crystal; space group; method; computed minimum direct energy gap [eV]
InAl2F9; P4/mmm; HSE06@PBE; 7.500